First-principles data

With PBEsol, we obtain for the (010) surface of Si2GeN4 in P21/m (5.9 Å film) a γ_surf of 2.52 J m⁻².

Calculations on a (100)-oriented PdAuSn8 surface in C222, orthorhombic (6.6 Å thick) with PBE yield a γ_surf of 0.39 J m⁻².

In experiments on CaF2 (phase not stated), the surface energy is 0.45 J/m² (78 K). Calculations on the (010) facet of calcium difluoride (CaF2) in Pnma, orthorhombic (8.9 Å thick) with LDA (remark: doubtful: it includes the strain energy of another functional's geometry) yield a γ_surf of 0.98 J m⁻².

With revPBE+D3(BJ), we obtain for a (0001)-oriented rhombohedral diindium trioxide surface (12.1 Å thick) (remark: doubtful: it includes the strain energy of another functional's geometry) a γ_surf of 1.54 J m⁻².

Calculations on the (001) surface of Ag2PdSn in Pmmn (10.3 Å film) with LDA yield a γ_surf of 1.10 J m⁻².

Calculations on a (100)-oriented CuAs2 surface in Pnnm, orthorhombic (4.7 Å thick) with PBE yield a γ_surf of 0.76 J m⁻².

With PBEsol, we obtain for a (010)-oriented TaNbW2O8 surface in Cmm2, orthorhombic (7.0 Å thick) a γ_surf of 1.37 J m⁻².

Calculations on a (110)-oriented indium monoantimonide-I surface (11.7 Å thick) with PBE yield a γ_surf of 0.36 J m⁻².

With revPBE, we obtain for a (110)-oriented B1 sodium hydride surface (5.1 Å thick) a γ_surf of 0.41 J m⁻².

With PBE, we obtain for a (010)-oriented Cs6InAs3 surface in P21/m, monoclinic (6.5 Å thick) a γ_surf of 0.12 J m⁻².

Calculations on a (110)-oriented chalcopyrite magnesium germanium diarsenide surface (10.6 Å thick) with PBEsol yield a γ_surf of 0.66 J m⁻².

Calculations on a (100)-oriented Pb5Se3Te2 surface in C2/m, monoclinic (6.4 Å thick) with PBEsol yield a γ_surf of 0.48 J m⁻².